First-principles data

- AgZnAlTe3 [Cm]: PBEsol+SOC directional harmonic mean hole mass ⟨1/mh*⟩⁻¹ 0.156 m_e
- MnCr₂Se₄ [P1̄, #2]: vdW-DF2 (remark: doubtful: it includes the strain energy of another functional's geometry) formation energy per atom -0.4 eV atom⁻¹
- Sc3In3AlGaN8 [P2/m]: GGA-PBEsol bulk modulus 203 GPa
- Al₂Si₂O₇ [C2/m, #12]: GGA-PBEsol directional harmonic mean hole mass ⟨1/mh*⟩⁻¹ 1.973 m_e, shear modulus (VRH average) 79.69 GPa, polycrystalline Young's modulus (Hill) 211.0 GPa, polycrystalline Poisson's ratio ν (Hill average) 0.324, longitudinal wave velocity of the polycrystalline aggregate 9.449 km s⁻¹